DFT results

1. La2Co3Ga [R-3m]: r2SCAN meta-GGA calculated band-gap energy 0.00 eV
2. AuSn4InSb4 [P2], at 6 GPa: HSE06 hybrid DFT calculated band-gap energy 0.00 eV
3. In7PBi4Sb2 [R3m, #160]: HSE06 hybrid DFT calculated band-gap energy 0.00 eV
4. Sb2As2Te3 [Pm, #6], at 3 gigapascals: rev-vdW-DF2 calculated band-gap energy 0.00 eV
5. Sr4Si3O10 [I4/mmm]: mTASK calculated band-gap energy 6.02 eV
6. VMo4STe9 [Cm, #8]: HSE06 hybrid DFT calculated band-gap energy 0.00 eV
7. MoNb11 [Cmmm, #65]: HSE12s calculated band-gap energy 0.00 eV
8. Ti2I5Br [Amm2, #38], +3% biaxial strain parallel to (001): rev-vdW-DF2 (remark: doubtful: the gap is so narrow that the bands may be crossed or inverted) calculated band-gap energy 0.09 eV
9. SrAuPb2Ge [I4mm]: HSE06 hybrid DFT calculated band-gap energy 0.00 eV
10. SnCu2Sr2Se5 [C2/m, #12]: HSE06 hybrid DFT calculated band-gap energy 0.00 eV
11. HfPb4Ba2O8 [I4/mmm, #139], at 9 gigapascals: r2SCAN meta-GGA calculated band-gap energy 1.16 eV
12. C20Br14N4 [P-1, #2], at 3 gigapascals: HSE06+D3 calculated band-gap energy 1.89 eV
13. TlMg2SbN4 [Pmn21, #31]: GW (G0W0@PBEsol) calculated band-gap energy 1.39 eV
14. Lu2CaO4 [Fd-3m, #227]: SCAN calculated band-gap energy 4.14 eV
15. A15 Nb3Al [Pm-3n]: rVV10 calculated band-gap energy 0.00 eV; vs experimental value: band gap 0 eV (a metal, no gap)
16. PbZr [Cmcm, #63]: DFT-LDA calculated band-gap energy 0.00 eV